Calculated properties

## trigonal Zn₂InNi₂Ca (#164), in the CaNi₂AgZn₂ lattice
DFT-r2SCAN results
density of states within about 0.2 eV of the Fermi level: 0.377 states/eV per atom